Computed values

formula  case  functional  remark  result
reaction Ni(tmeda)Cl* → Ni(tmeda)* + Cl* on Ni(111)  tmeda: tetramethylethylenediamine  harmonic transition-state theory on optB88-vdW//rev-vdW-DF2  the same calculation in rev-vdW-DF2 missed its lab check on barriers  base-10 logarithm of the forward reaction rate constant in s⁻¹ at 200 °C 12.1; base-10 logarithm of the forward reaction rate constant in s⁻¹ at 300 °C 12.1; base-10 logarithm of the forward reaction rate constant in s⁻¹ at 400 °C 12.2; lg(k_rev/s⁻¹) at 300 °C, site-normalised, unit coverages 10.8
the reaction Rh(CH2CHCH2)(CO)2* → Rh(CO)2* + CH2CHCH2* on Al/Rh-terminated RhAl(110) precovered with 2.0 CH2CHCH2 per nm²  1.01 nm² cell  harmonic transition-state theory on RPBE//rev-vdW-DF2  the saddle has no imaginary mode on a rigid slab; the saddle is mainly another motion than the bond's breaking; may be too fast, as any rise to the separated fragments isn't counted  base-10 logarithm of the forward reaction rate constant in s⁻¹ at 200 °C 3.9; base-10 logarithm of the forward reaction rate constant in s⁻¹ at 300 °C 5.6; base-10 logarithm of the forward reaction rate constant in s⁻¹ at 400 °C 6.7; log10 of the unblocked reaction probability per gas-surface encounter at 300 °C (no blocking by the layer) -8.4
*SiH4 → *SiH3 + *H on Ru(10-15) predosed with oxygen to 8.9 atoms nm⁻²  supercell area of 1.35 nm²  harmonic transition-state theory on optB88-vdW//rev-vdW-DF2  the same calculation in rev-vdW-DF2 missed its lab check on clean surfaces' barriers; the layer rearranges into a higher form than its reference, and a lower one may exist; it may split as it lands; the search may have missed a lower arrangement of the layer; the saddle is mainly another motion than the bond's breaking  base-10 logarithm of the forward reaction rate constant in s⁻¹ at 200 °C 10.7; base-10 logarithm of the forward reaction rate constant in s⁻¹ at 300 °C 10.9; base-10 logarithm of the forward reaction rate constant in s⁻¹ at 400 °C 11.1
CH2C(CH)CH2* → CH2C(C)CH2* + H* on the Al-terminated Ni2Al3(10-11) surface  -  harmonic transition-state theory on optB88-vdW//rev-vdW-DF2  the same calculation in rev-vdW-DF2 missed its lab check on barriers  base-10 logarithm of the forward reaction rate constant in s⁻¹ at 200 °C -3.2; base-10 logarithm of the forward reaction rate constant in s⁻¹ at 300 °C -0.3; base-10 logarithm of the forward reaction rate constant in s⁻¹ at 400 °C 1.8; lg(k_rev/s⁻¹) at 300 °C, site-normalised, unit coverages -0.5